Crystal & Symmetry & System & Theory & Largest spin moment on one atom [μB] \\
\hline
ZnMoF$_6$ & - & two-dimensional (2D) nanosheet & DFT (PBEsol) & 1.207 \\
TiHf$_2$NbO$_8$ & Cmmm, no. 65 & - & r2SCAN meta-GGA & 0.696 \\
MnPdTe$_4$ & - & (010)-oriented film, about 8 Å thick ({11-20} on the underlying hexagonal axes) & DFT (PBEsol) & 3.435 \\
NaNdSe$_2$ & R$\bar{3}$m, no. 166 & - & DFT (PBEsol) & 3.066 \\
KRbCoF$_6$ & F$\bar{4}$3m, no. 216 & - & TASK & 3.534 \\
NaCrF$_6$(001) & Fm$\bar{3}$m, no. 225 & 8.1 Å film & HSE06 hybrid DFT & 0.893 \\
V$_3$SnO$_8$ & P1, no. 1 & - & r2SCAN meta-GGA & 1.113 \\
NiGaO3 & - & (001) film, about 9 Å thick ({0001} on the underlying hexagonal axes), with Sc for the outermost Ga & DFT (PBEsol) & 1.253 \\